Compound & Case & Theory & Remark & Bader atomic charge q(O) in the core-hole final state, hole charge counted [e] & Bader electrons gained by the adsorbate upon core-hole creation (overestimates the charge transfer) \\
\hline
aminated monoclinic HfO2(001), with 3.8 bridging NH2 and 3.8 bridging OH per nm² & O atom (bonded to C) of intact adsorbed CO, coverage 0.95 per nm² & r²SCAN on r²SCAN+rVV10 geometries & the surface is metastable, as it has a lower form; less sure, as electrons probably drifted into a level that the hole pulls down & -0.65 & 0.57 \\